Calculated properties

crystal, system, functional, remark, Bader charge of the reacting Cu atom at the transition state [e], Bader charge of the reacting Ru atom at the transition state [e], Bader charge of the reacting C atom at the transition state [e]
Cu(111) (clean surface), "reaction Ru(tmm)(CO)3 → Ru(tmm)(CO)2* + CO* (Ru(tmm)(CO)3 = tricarbonyl(trimethylenemethane)ruthenium) at a full inhibitor layer of 1,3-diisopropylimidazol-2-ylidene (bound by IiPr → IiPr*; 1.3 per nm²), 1.48 nm² periodic slab model", r2SCAN+rVV10, "the inhibitors move aside, over an unknown barrier", 0.13, 0.62, 0.71